Simulation summary

| compound | space group | case | functional | remark | result |
|---|---|---|---|---|---|
| InGaNAs | R3m | O substituting for N, 1 in 7 | PBE+D3(BJ) | - | density of states within about 0.4 eV of the Fermi level 0.101 states/eV per atom |
| CaCdZnSb₂ | P3m1 | - | GGA-PBEsol | doubtful | density of states within about 0.2 eV of the Fermi level 0.035 states/eV per atom |